Formula; Symmetry; System; Functional; Remark; Result
cubic Sr2HfFeO6; Fm-3m, cubic; (001)-plane biaxial strain: -0.8%; SevenNet-0 (machine-learned potential); -; "energy relative to the unstrained cell -0.574 meV/atom; mean in-plane stress, positive in tension 0.500 GPa"
rhombohedral Sc4In2AlN7; R3m, rhombohedral; +0.75% [0001] uniaxial strain; PET-OMat-S (machine-learned potential); -; "energy relative to the unstrained cell 0.687 meV/atom; uniaxial stress, positive in tension 2.573 GPa"
Fe2SSe; -; sheet, uniaxial strain ε_xx = +3%, x ∥ shortest lattice vector; PET-OMat-S+D3(BJ) (machine-learned potential); -; "energy relative to the unstrained cell 3.815 meV/atom; uniaxial stress, positive in tension 1.370 N/m"
InGaAsSb; Cm; +1% biaxial strain in the (010) plane; DFT (PBEsol); -; "energy relative to the unstrained cell 2.068 meV/atom; mean in-plane stress, positive in tension 1.060 GPa"
monoclinic GeSi5; C2/m, monoclinic; -4.5% [010] uniaxial strain; GFN1-xTB (tight binding); -; "energy relative to the unstrained cell 18.61 meV/atom; uniaxial stress, positive in tension -5.998 GPa"
rhombohedral ZrTaC2; R-3m, rhombohedral; +2.4% shear, axes [0001] and [1-100]; MACE-MPA-0 (machine-learned potential); -; "energy relative to the unstrained cell 5.122 meV/atom; shear stress 5.707 GPa"
hcp Li; -; (11-20)-plane biaxial strain: +1.2%; MEAM (force field); -; "energy relative to the unstrained cell 0.426 meV/atom; mean in-plane stress, positive in tension 0.270 GPa"
rhombohedral Y2Ni2SiTe; R3m, rhombohedral; (0001)-plane biaxial strain: -3%; DFT-LDA; -; "energy relative to the unstrained cell 17.61 meV/atom; mean in-plane stress, positive in tension -4.803 GPa"
La4LuSc3O12; P-1; +2% uniaxial strain along [001]; PET-MAD-S 1.6 (machine-learned potential); -; "energy relative to the unstrained cell 2.863 meV/atom; uniaxial stress, positive in tension 3.380 GPa"
orthorhombic Cd2Hg2Cl3I5; Pmm2, orthorhombic; (001)-plane biaxial strain: +3%; PET-OMAD-S+D3(BJ) (machine-learned potential); doubtful: it relaxed to a cell whose proportions differ from the given one's by over 8%; "energy relative to the unstrained cell 1.923 meV/atom; mean in-plane stress, positive in tension 0.351 GPa"
MgAl3; Cmmm; +3% biaxial strain in the (001) plane, other dimensions held; PBE+D4; doubtful; energy relative to the unstrained cell 14.75 meV/atom
diamond (C); -; (111)-plane biaxial strain: -0.75%; PET-OMat-S+D3(BJ) (machine-learned potential); -; "energy relative to the unstrained cell 2.502 meV/atom; mean in-plane stress, positive in tension -9.592 GPa"